{"compound": "MoAs", "space_group": "P-6m2", "method": "r2SCAN meta-GGA", "mean Bader basin volume (Mo) [Å³]": 15.0, "mean Bader basin volume (As) [Å³]": 17.3}
{"compound": "AuIrRh₂", "space_group": "P4/mmm", "method": "r2SCAN meta-GGA", "absorption of a small sphere in water (400 to 700 nm) [μm²/μm³]": 9.4, "absorption of a small sphere in water (700 to 1350 nm) [μm²/μm³]": 1.7}
{"compound": "IrRh₄Mn", "space_group": "Cmmm", "method": "r2SCAN meta-GGA", "states at the Fermi level per eV per atom of its element (Mn 3d)": 0.47, "states at the Fermi level per eV per atom of its element (Rh 4d)": 0.99, "states at the Fermi level per eV per atom of its element (Ir 5d)": 0.85}
{"compound": "Mn₃O₆H", "space_group": "Cm", "method": "r2SCAN+U shifted to the HSE06 gap", "calculated onset above band gap [eV]": 0.23, "onset of direct absorption at 10 per μm [eV]": 2.60, "direct absorption at 589 nm [per μm]": 0.00, "efficiency of an ideal solar cell 0.5 μm thick by direct absorption [%]": 12.5}
{"compound": "Tm₁₅S₂₂", "space_group": "C2/m", "method": "r2SCAN meta-GGA", "elastic constant (C11) [GPa]": 134, "elastic constant (C12) [GPa]": 43.3, "elastic constant (C13) [GPa]": 60.3, "elastic constant (C22) [GPa]": 147, "elastic constant (C23) [GPa]": 51.4, "elastic constant (C33) [GPa]": 156}
{"compound": "MnY₃O₆", "space_group": "Cmc2₁", "method": "r2SCAN+U", "elastic constant (C11) [GPa]": 239, "elastic constant (C12) [GPa]": 96.1, "elastic constant (C13) [GPa]": 90.7, "elastic constant (C22) [GPa]": 272, "elastic constant (C23) [GPa]": 70.0, "elastic constant (C33) [GPa]": 322}
{"compound": "SnRu₄Y₅", "space_group": "P4/mmm", "method": "r2SCAN meta-GGA", "electrons per atom (filled shells, Y 4d)": 2.0, "band centre from the Fermi level (filled shells, Y 4d) [eV]": -1.89, "electrons per atom (filled shells, Ru 4d)": 7.5, "band centre from the Fermi level (filled shells, Ru 4d) [eV]": -1.51, "electrons per atom (filled shells, Sn 5s)": 1.4, "band centre from the Fermi level (filled shells, Sn 5s) [eV]": -7.59}
{"compound": "SnPdCa₂", "space_group": "Amm2", "method": "r2SCAN meta-GGA", "nearest neighbours (Pd–Sn) [Å]": 2.64, "nearest neighbours (Ca–Pd) [Å]": 3.02, "nearest neighbours (Ca–Sn) [Å]": 3.20}
{"compound": "RhFe₂Br₈", "space_group": "Cm", "method": "HSE06 hybrid DFT", "sizes of the largest moments within atomic spheres (Fe) [μB]": 3.89, "sizes of the largest moments within atomic spheres (Br) [μB]": 0.19}
{"compound": "ThCaRb₂S₄", "space_group": "P2/m", "method": "r2SCAN+rVV10", "energy above hull [meV/atom]": 6, "cohesive energy [eV/atom]": 4.90, "density [g/cm³]": 4.13, "formation energy with spin-orbit coupling [eV/atom]": -2.081}
{"compound": "Zn₃Au₁₃", "space_group": "P4mm", "method": "r2SCAN meta-GGA", "formation energy [eV per atom]": -0.10}
{"compound": "Li₂CsICl₂", "space_group": "P2₁/m", "method": "r2SCAN+rVV10", "nearest neighbours (Li–Cl) [Å]": 2.27, "nearest neighbours (Li–I) [Å]": 2.80, "nearest neighbours (Cs–Cl) [Å]": 3.46}
{"compound": "CaAl₃B₄O₁₂", "space_group": "R32", "method": "r2SCAN meta-GGA", "electrons per atom (filled shells, Al 3p)": 0.7, "band centre from the valence band top (filled shells, Al 3p) [eV]": -4.58, "electrons per atom (filled shells, B 2p)": 1.0, "band centre from the valence band top (filled shells, B 2p) [eV]": -4.63, "electrons per atom (filled shells, O 2p)": 5.0, "band centre from the valence band top (filled shells, O 2p) [eV]": -2.93}
{"compound": "CrRu₂Ge", "space_group": "P4/mmm", "method": "r2SCAN meta-GGA", "quadrupole coupling size (Cr) [MHz]": 5.83, "highest NQR line (Cr) [MHz]": 2.91, "field gradient Vzz (Ge) [×10²¹ V/m²]": 4.83, "field gradient's asymmetry (Ge)": 0.00, "quadrupole coupling size (Ge) [MHz]": 22.9, "highest NQR line (Ge) [MHz]": 3.82}
{"compound": "Sr₃TeO₄I₂", "space_group": "Amm2", "method": "r2SCAN shifted to the HSE06 gap+SOC", "refractive index at 589 nm (along a)": 2.05, "refractive index at 589 nm (along b)": 2.05, "refractive index at 589 nm (along c)": 1.94}
{"compound": "HfBa₂O₄", "space_group": "Pbam", "method": "r2SCAN meta-GGA", "mean Bader charge (Ba) [e]": 1.53, "mean Bader charge (Hf) [e]": 2.66, "mean Bader charge (O) [e]": -1.43}